alpha-quartz O$_2$Si in P3$_2$21, interstitial carbon atom ($\mathrm{C_{i}}$), charge -1, spin 1/2, about C1 symmetry, nucleus: O with 2 Si at 1.60 to 1.63 Å, 2.83 Å from the atom with the most spin by PBEsol on HSE06 geometries -> isotropic ¹⁷O HFCC -10.8 MHz, electron–nuclear dipolar coupling constant T for ¹⁷O (A∥ = A$_{iso}$ + 2T) -2.09 MHz, ¹⁷O NQCC -4.72 MHz, Voronoi spin population of the atom 0.016 electrons
monoclinic HfO2 in P21/c, Y on Hf's site, charge +1, spin 1, about C1 symmetry, nucleus: O with 3 Hf at 2.04 to 2.16 Å, 2.7 Å from the atom with the most spin by DD-PBE0 on HSE06 geometries (remark: a lower, rearranged state exists) -> isotropic ¹⁷O HFCC -6.22 MHz, electron–nuclear dipolar coupling constant T for ¹⁷O (A∥ = A$_{iso}$ + 2T) -6.72 MHz, ¹⁷O NQCC -1.44 MHz, Voronoi spin population of the atom 0.079 electrons